| formula | symmetry | case | theory | remark | result |
|---|---|---|---|---|---|
| tetragonal InAsO4 | I4_1/a | - | HSE06 | doubtful: two programs disagree under PBEsol | calculated energy gap 3.49 eV |
| orthorhombic Zn4MgSeTe4 | Imm2 | - | DD-RSH-CAM | - | calculated energy gap 2.65 eV |
| tetragonal Al6Cu2Pt3Ru | I4mm | - | TM | - | mean atomic volume 13.5 A^3/atom |
| Be3ZnSeTe3 | Pm | +2% biaxial strain in the (100) plane | r²SCAN | - | mean atomic volume 23.4 A^3/atom |